Calculated properties

[HSEsol] rhombohedral SrGeF6 (strontium hexafluorogermanate) (space group R-3m), (11-20) face, t_film = 3.6 Å: theoretical lowest direct bandgap = 8.513 eV
[HSE06+D3] monoclinic Zr2Sn2S7Se (space group Pm), 2D form, 2 monolayers: theoretical lowest direct bandgap = 1.130 eV